Formula & System & Functional & Remark & Result \\
\hline
3-layer stack of BN in Ab Ca Ab stacking & registry given bottom first, anions in caps, symmetric dual-gate FET doping, electronic T = 300 K, frozen ions & r²SCAN+rVV10 & not checked against measurements & share of the carriers on layer 1 from the bottom with 3×10¹³ holes per cm² 0.32; share of the carriers on layer 2 from the bottom with 3×10¹³ holes per cm² 0.35; share of the carriers on layer 3 from the bottom with 3×10¹³ holes per cm² 0.32; share of the carriers on layer 1 from the bottom with 1×10¹³ holes per cm² 0.22; share of the carriers on layer 2 from the bottom with 1×10¹³ holes per cm² 0.56; share of the carriers on layer 3 from the bottom with 1×10¹³ holes per cm² 0.22 \\
bilayer HfSe$_2$ (antiparallel, AbC AcB stacking) & registry given bottom first, anions in caps, symmetric dual-gate FET doping, electronic T = 300 K, frozen ions & r²SCAN+rVV10 & not checked against measurements & share of the carriers on layer 1 from the bottom with 3×10¹³ holes per cm² 0.55; share of the carriers on layer 2 from the bottom with 3×10¹³ holes per cm² 0.45; share of the carriers on layer 1 from the bottom with 1×10¹³ holes per cm² 0.61; share of the carriers on layer 2 from the bottom with 1×10¹³ holes per cm² 0.39; share of the carriers on layer 1 from the bottom with 0.3×10¹³ holes per cm² 0.70; share of the carriers on layer 2 from the bottom with 0.3×10¹³ holes per cm² 0.30 \\